Computed values

clean (110)-oriented RuAl surface, surface Ru atom (bonded to 6 Al and 4 Ru, and to C of the adsorbate; level with the adsorbate-free surface's top heavy atom) beside reacted hexafluorobutadiene (split into 3 × F (on Al and Ru) and C4F3 (on Al and Ru)), coverage 1.00 per nm² / r²SCAN ΔSCF on r²SCAN+rVV10 geometries (remark: its lab check passed, but had no case like this; other products may be lower) / core-level Ru 3d5/2 binding-energy shift (relative to the substrate's own line) 0.54 eV / initial-state part of the Ru 3d5/2 shift (relative to the substrate's own line) 0.49 eV / final-state (screening) part of the Ru 3d5/2 shift (relative to the substrate's own line) 0.05 eV